{"formula": "MoTiSe4", "sg": "C2/m", "case": "on the lattice of HfTiSe4", "xc": "hybrid DFT (HSE06)", "calculated electronic band gap [eV]": 0.00}